r²SCAN gives Nb2VPd9 [P4/mmm] a lattice constant a of 3.939 Å and a lattice constant c of 11.75 Å.

r²SCAN gives Co substituting for Li in LiMgH3 [R-3] (1 in 8) a lattice constant a of 4.928 Å, a lattice constant c of 13.12 Å, a mean distance from the doped site to its 6 nearest neighbours of 1.811 Å and a change in volume per atom of -3.105 %.

r²SCAN gives a Pb-for-Zr substitution in zirconium monosulfide (ZrS) [P4/nmm] (1/16 substitution) a lattice constant a of 3.622 Å, a lattice constant c of 5.642 Å, a mean distance from the doped site to its 6 nearest neighbours of 2.872 Å and a change in volume per atom of 2.842 %.

r²SCAN predicts that a Rh-for-Ga substitution (6-fold site) in beta-gallium oxide (1/12 substitution) has a lattice constant a of 12.29 Å, a lattice constant b of 3.051 Å, a lattice constant c of 5.810 Å, a mean distance from the doped site to its 6 nearest neighbours of 2.043 Å and a change in volume per atom of 0.818 %.

r²SCAN gives a Se-for-Hg substitution in stannite Cu$_{2}$HgGeS$_{4}$ (1/4 substitution) a lattice constant a of 5.566 Å, a lattice constant c of 10.35 Å, a mean distance from the doped site to its 4 nearest neighbours of 2.695 Å and a change in volume per atom of 0.726 %.

PBEsol predicts that a Zn-for-Pd substitution (next to 12 Pd) in CoPd$_{3}$ [P4/mmm] (1/24 substitution) has a lattice constant a of 2.693 Å, a lattice constant c of 7.507 Å, a mean distance from the doped site to its 12 nearest neighbours of 2.731 Å and a change in volume per atom of -0.271 %.

r²SCAN predicts that an In-for-Sn substitution (site 2 of 3) in AuCu$_{2}$Sn$_{3}$ [P-3m1] (1/18 substitution) has a lattice constant a of 4.204 Å, a lattice constant c of 15.64 Å, a mean distance from the doped site to its 6 nearest neighbours of 2.780 Å and a change in volume per atom of -0.184 %.

HSE06 predicts that BeHg2Te3 [Cmc21] has a lattice constant a of 13.17 Å, a lattice constant b of 7.622 Å, a lattice constant c of 7.213 Å, a density of 7.273 g/cm³, a mean distance to the nearest neighbour of 2.570 Å and a shortest distance between two atoms of 2.438 Å.

r²SCAN predicts that PtNi$_{3}$ [R-3m] has a lattice constant a of 2.613 Å, a lattice constant c of 24.66 Å, a density of 12.68 g/cm³, a mean distance to the nearest neighbour of 2.495 Å and a shortest distance between two atoms of 2.456 Å.

r²SCAN gives an Au-for-Ga substitution (2-fold site) in iron trigallide (FeGa$_{3}$) [P4$_{2}$/mnm] (8.33% Au doping) (remark: doubtful) a lattice constant a of 6.279 Å, a lattice constant c of 6.482 Å, a mean distance from the doped site to its 2 nearest neighbours of 2.614 Å and a change in volume per atom of 2.735 %.

r2SCAN+D3(BJ) gives a Hf-for-Bi substitution (site 1 of 3) in Bi$_{3}$InSe$_{6}$ [Cm] (1/9 substitution) a lattice constant a of 7.093 Å, a lattice constant b of 4.097 Å, a lattice constant c of 19.40 Å, a mean distance from the doped site to its 6 nearest neighbours of 2.704 Å and a change in volume per atom of -0.346 %.

r²SCAN gives MgBeCd$_{2}$Te$_{4}$ [Cm] a lattice constant a of 14.79 Å, a lattice constant b of 4.430 Å and a lattice constant c of 7.785 Å.